Calculated properties

Compound  Case  Functional  Remark  Result
MoI₄/B₂H₆ thermal ALD process for Mo on Mo(110)  doses: 10 Pa for 2 s then 100 Pa for 10 s, with 5 s purges  a mean-field microkinetic model on rev-vdW-DF2 (worse than guessing on published processes)  this model missed its lab check; unlimited, CVD-like growth from an endless supply of gas, with solid MoB favoured; the outcome rests on a by-product's vapour pressure, which is very unsure  net growth per cycle (GPC) of Mo at 400 °C 92 atoms/nm²
thermal AB-cycle ALD of MoSi₂ (A = Mo(C₆H₆)₂, B = SiH₄) on Si-terminated tetragonal MoSi₂(112)  doses: 10 Pa for 2 s then 100 Pa for 10 s, with 5 s purges  a mean-field microkinetic model on RPBE//rev-vdW-DF2 (worse than guessing on published processes)  this model missed its lab check; the model has no sink for the precursor's carbon, so any that stays limits growth; saturation is unsure, as dense layers rebuild the surface; no growth of MoSi2; that may be false, as this functional puts deposition too far uphill  net growth per cycle (GPC) of Mo at 400 °C 0.00 atoms/nm²; net growth per cycle (GPC) of Si at 400 °C 0.00 atoms/nm²
thermal atomic layer deposition of Mo₃Si from MoCl₄ followed by SiH₂Cl₂ on the Si-terminated Mo₃Si(110) surface  doses: 10 Pa for 2 s then 100 Pa for 10 s, with 5 s purges  a mean-field microkinetic model on RPBE//rev-vdW-DF2 (worse than guessing on published processes)  this model missed its lab check; some by-products' volatility is assumed; no growth of Mo3Si; that may be false, as this functional puts deposition too far uphill  net growth per cycle (GPC) of Mo at 100 °C 0.056 atoms/nm²; net growth per cycle (GPC) of Si at 100 °C 0.11 atoms/nm²